Task: estimate the r2SCAN+rVV10 result for the reaction O-SiI3* + NH3 → O-SiI2(NH2)* + HI (co-reactant's ligand exchange; following O-H* + SiI4 → O-SiI3* + HI; the grafted Si is bonded to one O of the surface) on α-cristobalite SiO2(101) with a single-silanol density of 4.9 nm⁻² (1.63 nm² supercell) (remark: this method missed its lab check on barriers).
Answer: activation barrier (from the adsorbed state) 0.66 eV, transition-state energy (relative to the separated reactants) -0.08 eV, reverse barrier (from an intermediate) 0.70 eV and overall barrier (largest rise from any state to a later one, desorption included) 0.69 eV

Q: What does r2SCAN+rVV10 give for the etch step (*Ge)2Ge(OH)2 + H2O(g) → (*Ge)Ge(OH)3 + *GeH (H2O breaking the Ge-Ge back bond; once the site has reacted with 1 H2O) on H/Ge(100)-(2×1) with H-Ge-Ge-H dimers (1.28 nm² surface cell) (remark: this method missed its lab check on barriers)?
A: The activation barrier (from the adsorbed state) is 1.58 eV, the transition-state energy (relative to the separated reactants) is 1.07 eV and the reverse barrier is 0.90 eV.

Q: What does rev-vdW-DF2//r2SCAN+rVV10 give for the etch step (*N)2(*NH)Si(CF3) + HCl(g) → (*N)2(*NH)SiCl + CHF3(g) (HCl replacing CF3) on NH2/NH-terminated β-Si3N4(0001) (6.0 NH2/nm², 6.0 NH/nm²) (1.50 nm² surface cell) (remark: r2SCAN+rVV10 missed its lab check on barriers; a higher saddle may lie on the way; a proton is already shared or passed in the adsorbed state)?
A: The activation barrier (from the adsorbed state) is 2.82 eV.

Task: estimate the r2SCAN+rVV10 result for the etch step Br2(g) → Br (on a further Si) + Br (on a further Si), with the surface's Si-Si parted (the first reaction of Br2 near the Si-Si back bond of (*Si)SiF3; once the site has reacted with 2 F2) on F/Si(100)-(2×1) with F-Si-Si-F dimers (1.18 nm² surface cell) (remark: this method missed its lab check on barriers; another bond may react more easily).
Answer: activation barrier (from the adsorbed state) 0.50 eV, transition-state energy (relative to the separated reactants) 0.23 eV, reverse barrier 3.08 eV and overall barrier (largest rise from any state to a later one) 0.50 eV